Simulation summary

crystal	symmetry	functional	remark	highest magnetic moment on any atom [μ_B]	saturation magnetic polarisation J_s [T]	energy of the lowest non-ferromagnetic order relative to the ferromagnetic state [meV per magnetic atom]
NiLiP3O9	R3	r²SCAN+U	the magnetic order is undecided	1.73	0.12	0.0
VMg2O4	I4_1/amd	r²SCANh	the magnetic order is undecided	0.76	0.16	0.0
Ni2Te3O8	C2/c	r²SCAN+U+rVV10	-	1.69	0.00	-8
AlCrSbO6	P42nm	DFT (r2SCAN)	-	1.72	0.00	-3